Computed values

crystal  space group  case  theory  remark  result
AgGaS2  -  (110)-oriented film, roughly 8 angstroms thick, using the ordered phase's crystallographic axes  HSE  -  calculated band-gap energy 2.76 eV
RuAl  R-3m  V_Ru[0] defect, in-plane strain: -1.5% biaxial, plane: (111), cell size: 32 atoms, μ_Ru at the Ru-rich limit  PET-OMat-S (machine-learned potential)  -  ΔEf 1.25 eV
Sc2InGa2N5  C2/m  -  GGA-PBEsol  -  average volume per atom 10.8 Å3/atom
NaNbS2  P63/mmc  (10-10) surface plane, 5.9-Å-thick slab  GGA-PBE  -  calculated minimum direct energy gap 0.378 eV
ScGe2SbTe5  P3m1  Sc_Sb[0] defect, vs. pure elements, 36 atoms/cell  r²SCAN  doubtful: it includes the strain energy of another functional's geometry  ΔEf -3.11 eV
ScIn3O6  R3  -  WC  -  average volume per atom 12.7 Å3/atom
FeB-type TiSi  Pnma  (100) surface, 9.8 Å film  GGA-PBEsol  -  electronic DOS in a window of about ±0.2 eV centered on the Fermi energy 0.586 states/eV per atom
SnBiSbTe4  R3m  2D sheet, number of layers: 1  DFT-LDA  -  E_vac − E_VBM 5.14 eV
Mg2Zn3Te5  Imm2  (1 0 0) surface plane, 4.4-Å-thick slab  GGA-PBEsol  -  electron affinity χ 3.02 eV
Ge7C  P-43m  -  RPBE  -  electronic DOS in a window of about ±0.4 eV centered on the Fermi energy 0.098 states/eV per atom
CuO  -  (101) film, about 8 Å thick, with Se for the outermost O  AM05  doubtful: the cells may be in different spin or electronic states, so their differences needn't come from the stated change  net spin moment 0.03 μ_B/atom
AlBAs2  -  (11-20)-oriented film, ≈9-Å-thick layer, film plane {110} in the underlying cubic frame, outermost As exchanged for P  GGA-PBE  -  electron affinity χ 4.58 eV